Calculated properties

Calculations on a hydroxyl's H at an O vacancy holding two H (charge +2) in a-InGaZnO (In:Ga:Zn = 5:1:6) with r2SCAN (remark: such values missed their lab check, which had only other elements; a learned potential made the glass; some sites include a lasting rearrangement of the glass) yield a mean abs(C_Q) for ²H over 7 sites of 0.200 MHz, a smallest absolute ²H quadrupole coupling constant C_Q among 7 sites of 0.113 MHz, a highest absolute value of C_Q(²H) across 7 sites of 0.283 MHz and a standard deviation (1σ) of the magnitude of the ²H quadrupolar coupling constant C_Q over 7 sites of 0.063 MHz.
With r2SCAN, we obtain for an ordered alloy formed by replacing 1 out of every 16 Ru atoms with Sc in Ru (elemental ruthenium) (#194) (P-6m2 Ru15Sc cell, zero net charge, [0001] tensile loading, transverse and shear stresses relaxed) (remark: run without spin, though a magnetic state lies lower at the highest stress) a lateral strain in the [2-1-10] direction at 1% elongation of -0.2 %, a lateral strain in the [2-1-10] direction at 2.5% elongation of -0.6 %, a lateral strain in the [2-1-10] direction at 5% elongation of -1.1 %, a lateral strain in the [2-1-10] direction at 7.5% elongation of -1.5 %, a lateral strain in the [2-1-10] direction at 10% elongation of -1.9 % and a lateral strain in the [2-1-10] direction at 12.5% elongation of -2.4 %.
Calculations on silicon substituted for carbon near the interface of Al2O3 with the (0001) face of 4H-SiC (3.2 Å into 4H-SiC from interface 2 (C face, (000-1), 4H-SiC/Al2O3), site bonded to 4 Si) with HSE06 (remark: one site in one model; this method missed its lab check; includes rebonding) yield a total mass-weighted displacement, 0/-2 of 12.2 amu^½ Å.
With RPBE//r²SCAN+rVV10, we obtain for GaN(0001), with three F for every four top Ga atoms, after replacing 1.0 N per nm² by 3 F each (1.05 nm² cell) (remark: a rebuilt layer, which a real surface needn't reach; the polar slab has an unscreened field) a surface-modification-induced change in vacuum level relative to the electrostatic potential at the slab center of -0.45 eV.
Calculations on the ligand transfer Cl* + Htfac → tfac* + HCl (tfac = trifluoroacetylacetonate), which hands tfac to a top Hf atom (originally bonded to 4 O and 3 Cl) on chlorinated m-HfO2(-111) with 9.2 Cl/nm² (A = 1.31 nm² per surface cell) with HSE06-D3(BJ)//r²SCAN+rVV10 (remark: not checked against measurements; a far lower form of the product probably exists; includes the strain of a crowded layer) yield a reaction energy ΔE = E(separated products) − E(separated reactants) of 0.41 eV, an energy of reaction from the isolated reactants to the adsorbed products, without desorption of 0.18 eV and a desorption energy (E_des) of the gas-phase product of 0.23 eV.
With PBE0-D3(BJ)//ωB97X-D3(BJ), we obtain for the gas-phase conversion of AlH(CH3)Cl to AlHCl2 via protonolysis by HCl with release of CH4 (remark: the same calculation in ωB97M-V missed its lab check on activation energies) an enthalpy of the singlet transition state relative to the separated reactants at 298 K of -6.6 kJ/mol.
With r2SCAN, we obtain for an O atom (bonded to 3 In; 3.74 Å from the defect) at interstitial H (charge +1; as a hydroxyl; nearest metals In at 2.5 Å, In at 2.6 Å, In at 2.7 Å, In at 2.8 Å and Zn at 2.9 Å) in In-Zn-O in the amorphous phase (In:Zn at. ratio 5:1) (remark: such values missed their lab check; a learned potential made the glass) a ¹⁷O quadrupolar coupling constant C_Q of 5.72 MHz and a ηQ of 0.23.
Calculations on the reaction SiH3N(CH3)2* → N(CH3)2* + SiH3* on Ni/Si-terminated NiSi(111) precovered with 1.9 dmap per nm² (1.54 nm² cell, dmap: 1-dimethylamino-2-propoxide) with optB88-vdW//rev-vdW-DF2 (remark: the same calculation in rev-vdW-DF2 missed its lab check on clean surfaces' barriers; an adsorbed state may be short-lived; the layer has a lower arrangement that the search missed) yield an activation energy (Ea) relative to the adsorbed reactant state of 0.42 eV.
Calculations on the reaction H(g) + NH2* → NH* + H2(g) (abstraction by a radical) at a surface C atom at a step's edge on otherwise H-terminated 4H-SiC(0001) with bilayer steps (H bonded to a neighbouring C, A = 2.62 nm² per cell) with ωB97M-V//r²SCAN+rVV10 with a CCSD(T) cluster correction (remark: not checked against measurements) yield a binding energy before reaction (negative if bound) of -0.02 eV, a net reaction energy including product desorption, from separated reactants to separated products of -0.52 eV, an energy of reaction from isolated reactants to adsorbed products, before any product desorbs of -0.60 eV and an E_des of the gaseous product of 0.08 eV.
Calculations on AlH3(N(CH3)3) adsorbed on Al-terminated RuAl(100) precovered with 1.9 chd per nm² (1.61 nm² cell, chd: 1,3-cyclohexadiene) with r²SCAN+rVV10//rev-vdW-DF2 (remark: the same calculation in rev-vdW-DF2 missed its lab check on clean surfaces) yield an adsorption energy E_ads (negative = bound) of -2.52 eV.
Calculations on an O vacancy near the Al2O3/As-terminated In0.5Ga0.5As(001) interface (1.8 Å from the upper As-terminated (001) face of In0.5Ga0.5As, interface 1, into amorphous Al2O3, 4 Al bonded) with r2SCAN (remark: one site in one model; the carrier is trapped on other atoms nearby; the same calculation in HSE06 missed its lab check) yield a Hubbard U of the defect level, U_eff, with q = 0 as the middle charge state of 1.40 eV.
Calculations on the third transition state in the aqueous cleavage of the Ge-N bond of GeF3-NH2 (a cluster model of the oxidised surface of a nitride of Ge) by OH⁻ (3 further explicit waters, etchant at 1 mol/L, associative path; at this point: 2 H transfers) with ωB97M-V/SMD//B3LYP-D4 yield a Wiberg index of the scissile Ge–N bond to the leaving group of 0.63, a net atomic charge of the germanium centre from intrinsic atomic orbitals of 1.77 e and an IAO charge on the leaving N of -0.85 e.
With r²SCAN + harmonic transition-state theory, we obtain for an N dangling bond (backed by three Si) near the interface of Si3N4 on Si(111) (5.2 Å into the amorphous Si3N4 from interface 1, total charge 0, reaction: N-H → bare N + H on a nearby anion) (remark: one path at one site in one model; only H's modes are counted; no tunnelling; not checked against measurements) a forward H/D kinetic isotope effect at 125 °C of 3.9, a forward H/D kinetic isotope effect at 400 °C of 2.4, a reverse-rate isotope ratio, H over D, at T = 125 °C of 3.7 and a reverse-rate isotope ratio, H over D, at T = 400 °C of 2.3.
With G0W0@ωB97X-D3(BJ)//ωB97X-D3(BJ), we obtain for gaseous CoCl2(thf) (name: dichloro(tetrahydrofuran)cobalt) (remark: not checked against measurements) an ionization energy of occupied level 37, counted from the highest, degenerate levels grouped of 26.1 eV and an ionization energy of occupied level 38, counted from the highest, degenerate levels grouped of 33.3 eV.
Calculations on the band of the Si-H stretch of SiH bonded to three Si (mixed with the As-H stretch of AsH2 bonded to Si; 3 modes per cell) at the reacting site after the step AsH3(g) → AsH2* + H* (at two bonded surface atoms (bare Si and bare Si)) on Si(110) with adsorbed H covering the rest of the surface (A_cell = 1.3 nm²) with rev-vdW-DF2 (remark: not checked against measurements; the product may have lower forms) yield an out-of-plane IR intensity per cell of 22 km/mol.
With r2SCAN, we obtain for a Si antisite on the Hf site complexed with B incorporated on the Si sublattice in zircon-type hafnium(IV) silicate (charge -1, Cs symmetry, local vibrational mode: the highest of 3, mostly of atoms other than the defect's B, in a phonon gap) (remark: its lab check passed, but had no case like this) an isotopic shift Δν in the harmonic approximation (¹⁰B relative to ¹¹B at the B atom of the defect) of 3.3 1/cm and a Δω_harm (¹⁶O → ¹⁸O at an O site 1.57 Å from the defect B) of -29.4 1/cm.
Calculations on the gas-phase dissociative electron attachment e⁻ + LaH(NEtMe)2 → LaH(NEtMe)⁻ + NEtMe with B2GP-PLYP-D3(BJ)//ωB97X-D3(BJ) (remark: not checked against measurements) yield a reaction threshold energy from thermochemistry at 0 K of 2.96 eV.
Calculations on the dissociation of adsorbed SiBr2CH3 into adsorbed SiBrCH3 and adsorbed Br on the Si-terminated (021) surface of ZrSi2 (c < a < b setting) with rev-vdW-DF2 (remark: not checked against measurements) yield a ΔEr (each adsorbed species calculated separately) of -0.70 eV.
Calculations on Nb-site Re in amorphous NbN (avg. over sites) with r2SCAN (remark: not checked against measurements; a learned potential made the glass; sites were chosen for an easy hop of the host's atom) yield a binding energy to a neighboring Nb vacancy (positive = attractive) of -0.08 eV, an Em into a neighbouring V_Nb of 1.56 eV and an activation energy offset from niobium self-diffusion by vacancy hopping (migration energy difference minus vacancy binding energy) of 0.22 eV.
Calculations on the reaction Al(CH3CH(CH2)CH3)(iPr-amd)* → Al(CH3CH(CH2)CH3)* + iPr-amd* on Al/Cu-terminated θ-CuAl2(101) (iPr-amd: N,N'-diisopropylacetamidinate) with RPBE//rev-vdW-DF2 (remark: the barrier may be too low, as DFT didn't follow the whole path) yield an activation energy (Ea) relative to the adsorbed reactant state of 1.08 eV.
With BEEF-vdW + harmonic transition-state theory on rescaled rev-vdW-DF2 geometries and vibrations, we obtain for outward migration of fluorine at the Si/Ti-terminated (210) surface of TiSi (axes b < c < a, 1.0 F atoms/nm², from its most stable site up to 2.15 Å deep to that on the surface) (remark: not checked against measurements; a host atom moved far off its site) a rate constant at 200 °C expressed as log₁₀(k/s⁻¹) of 8.7, a rate constant at 300 °C expressed as log₁₀(k/s⁻¹) of 9.4 and a rate constant at 400 °C expressed as log₁₀(k/s⁻¹) of 9.9.
Calculations on CH3CH2I* → C2H5* + I* on Ir(111) precovered with 2.9 CH2CHCH2/nm² (lateral cell area: 1.03 nm²) with optB88-vdW//rev-vdW-DF2 (remark: not checked against measurements) yield a ΔEr (each adsorbed species calculated separately) of -1.13 eV.
With B2GP-PLYP-D3(BJ)//ωB97X-D3(BJ), we obtain for the gas-phase dissociative ionization e⁻ + YPhCl2 → YCl2 + Ph⁺ + 2 e⁻ (remark: not checked against measurements) a reaction threshold energy from thermochemistry at 0 K of 11.63 eV.
With transition-state theory on r²SCAN+rVV10, we obtain for the reaction Si-C + CH3OH → Si-OCH3 + H-C of one molecule with one Si-C bond in amorphous SiBCN with 8% H (modelled as Si28B24N54C8H10) (at one 1.82 Å bond picked for a low transition state, with the attacked Si bonded to 3 N and 1 C, and the leaving C to 1 B and 2 Si at angles of 106° and 133° to the bond) (remark: not checked against measurements; the glass is a bond-switching model; other bonds change too; this glass's gap and easiest reactions may be those of defects; the attacked bond doesn't fully break; counted from a lower form of the glass; no tunnelling or back reaction) a log10 per-bond rate (s⁻¹, equilibrated with 1 bar of gas, 400 °C) of 4.8 and a log10 per-bond rate (s⁻¹, equilibrated with 1 bar of gas, 900 °C) of 4.6.
Calculations on cubic ZnS (F-43m) with Br/(Br+S) = 1.56% (4.0×10²⁰ cm⁻³) (regularly spaced neutral dopants, constrained to the pristine r2SCAN cell, no SO coupling) with LAK on r²SCAN geometries (remark: not checked against measurements) yield a VBM energy of the doped crystal relative to the pristine VBM, after alignment at the host cores of -0.020 eV, an unfolded spectral weight of the valence band maximum of 97 %, a Br contribution to the valence band maximum of 0.3 %, a ΔE_CBM (doped minus undoped, host cores aligned) of -0.036 eV, a remaining spectral weight at the bottom of the conduction band of 99 % and a Br contribution to the conduction band minimum of 0.8 %.
With HSE06 + transition-state theory with a kT/h prefactor, we obtain for silicon dangling bond with two Si neighbors and one O neighbor, near the interface between Si(001) and HfSiO4 (0.7 Å into the Si from interface 1, the upper (001) face of Si against HfSiO4, total charge 0, reaction: Si-H + HCl → Si-Cl + H2) (remark: one path at one site in one model; the products have a lower arrangement; not checked against measurements) a log10(k_rev/s⁻¹) with zero-point energy correction at 125 °C of -5.4 and a log10(k_rev/s⁻¹) with zero-point energy correction at 400 °C of 2.3.
With RPBE on rescaled r²SCAN geometries, we obtain for a freestanding 1.09 nm (110) film of TaN (tantalum(III) nitride) (#225) (7-atomic-layer-thick film) a maximum atomic magnetic moment of 0.27 Bohr magnetons, a minimum atomic magnetic moment m_min (negative when opposite to the largest moment) of 0.00 Bohr magnetons and a net magnetic moment per 14-atom cell (sum of atomic moments) of 0.62 Bohr magnetons.
With r2SCAN, we obtain for an In atom (bonded to 5 O at 2.05 to 2.28 Å) in In-Zn-O in the amorphous phase (In:Zn at. ratio 2:1) (no defects, quench #4) (remark: such values missed their lab check, which had only other elements; a learned potential made the glass) a ¹¹⁵In C_Q of 269 MHz and a ηQ of 0.34.
Calculations on the aqueous oxidation of the Si-Si bond of Si(OH)-Si at a corner of a ten-atom cage cut from silicon and capped with H, as on a (111) face (a cluster model of silicon) by H2O2 with HCl (3 further explicit waters, etchant at 1 mol/L, its parts already together, multistep oxidation) with B3LYP-D4/C-PCM (remark: this method missed its lab check) yield a Gibbs free energy increase at 25 °C between the two points that define the ωB97M-V barrier of 105.9 kJ/mol.
Calculations on SiH3SiHSiH3 adsorbed on Si-terminated TaSi2(10-12) precovered with 3.9 N(CH3)2 per nm² (1.53 nm² cell) with rev-vdW-DF2 (remark: the layer rearranges into a higher form than its reference, and a lower one may exist; an adsorbed state may be short-lived) yield a q_Bader(ads) of -0.71 e, an adsorbate-induced work function change of 0.29 eV and a highest harmonic vibrational frequency of the adsorbate of 2143 1/cm.
With r²SCAN+rVV10, we obtain for Ge(100)-(2×1), with one H on each dimer atom, after adsorbing 3.1 HCl per nm² (1.28 nm² cell) (remark: a rebuilt layer, which a real surface needn't reach) a mean QTAIM (Bader) atomic charge in the starting surface, surface Ge subsequently bonded to 1 added H of 0.15 e, a ⟨q_Bader⟩ after modification, surface Ge coordinated by 1 added H of 0.48 e, a mean d(Ge–Ge) of intact back bonds, pre-modification, surface Ge receiving 1 added H of 2.453 Å and a ⟨d(Ge–Ge)⟩ of the intact back bonds after modification for surface Ge bonded to 1 of the added H atoms of 2.430 Å.
With r²SCAN on r²SCAN+rVV10 geometries, we obtain for a C atom (in CH3; bonded to 3 H, and to 3 Cu of the surface) of the adsorbed product of the step NMe2* → NMe* + CH3* (earlier: NMe2 is adsorbed alone) on uncovered (111) face of copper (coverage = 1.14/nm2) (remark: the product may have lower forms) a Bader atomic charge q(C) in the electronic ground state of -0.41 e, a net Bader charge of the core-ionized carbon atom, core-hole charge included of -1.20 e and a Bader electrons gained by the adsorbate upon core-hole creation (overestimates the charge transfer) of 0.64.